Computed values

compound, case, theory, remark, result
"amorphous SiO2 with a methylated surface, used as a model of SiOCH, having 2.8 Si-CH3 and 1.4 OH per square nanometer", "bis(cyclopentadienyl)dimethylhafnium adsorbed, 1.45 nm² cell", transition-state theory on HSE06-D3(BJ)//r²SCAN+rVV10, not checked against measurements; one patch of a glass that a learned potential made; the slab may have a lower form, Arrhenius activation energy of molecular desorption at 250 °C 0.76 eV; common logarithm of k_des in s⁻¹ for the molecularly adsorbed species leaving intact at 150 °C 8.9; common logarithm of k_des in s⁻¹ for the molecularly adsorbed species leaving intact at 250 °C 10.7; common logarithm of k_des in s⁻¹ for the molecularly adsorbed species leaving intact at 350 °C 11.8; common logarithm of k_des in s⁻¹ for the molecularly adsorbed species leaving intact at 450 °C 12.6
amorphous HfO2 surface bearing 6.7 OH groups per nm², "dichlorobis(cyclopentadienyl)hafnium adsorbed on a full inhibitor layer of acetic acid (bound by AcOH + OH* → C2H3O2* + H2O; 6.7 per nm²), less one molecule per cell,, 1.19 nm² cell", transition-state theory on optB88-vdW//r²SCAN+rVV10, not checked against measurements; a better pose may have been missed; one patch of a glass that a learned potential made; with estimated vibrations, Arrhenius activation energy of molecular desorption at 250 °C 0.85 eV; common logarithm of k_des in s⁻¹ for the molecularly adsorbed species leaving intact at 150 °C 7.5; common logarithm of k_des in s⁻¹ for the molecularly adsorbed species leaving intact at 250 °C 9.4; common logarithm of k_des in s⁻¹ for the molecularly adsorbed species leaving intact at 350 °C 10.7
"NH2/NH-terminated amorphous Si3N4 (4.3 NH2/nm², 4.3 NH/nm²)", "tricarbonyl(trimethylenemethane)ruthenium adsorbed, 1.16 nm² cell", transition-state theory on rev-vdW-DF2//r²SCAN+rVV10, not checked against measurements; one patch of a glass that a learned potential made; the slab has a lower form, Arrhenius activation energy of molecular desorption at 250 °C 0.47 eV; common logarithm of k_des in s⁻¹ for the molecularly adsorbed species leaving intact at 150 °C 11.5; common logarithm of k_des in s⁻¹ for the molecularly adsorbed species leaving intact at 250 °C 12.6
clean Ru(0001) surface, "tris(dimethylamino)silane adsorbed, 1.01 nm² cell", transition-state theory on r²SCAN+rVV10, -, "Arrhenius activation energy of molecular desorption at 250 °C 2.07 eV; log₁₀ of the Arrhenius prefactor for desorption of the intact molecule, in s⁻¹, at 250 °C 21.6; common logarithm of k_des in s⁻¹ for the molecularly adsorbed species leaving intact at 150 °C -3.0; common logarithm of k_des in s⁻¹ for the molecularly adsorbed species leaving intact at 250 °C 1.7; common logarithm of k_des in s⁻¹ for the molecularly adsorbed species leaving intact at 350 °C 4.9; common logarithm of k_des in s⁻¹ for the molecularly adsorbed species leaving intact at 450 °C 7.1"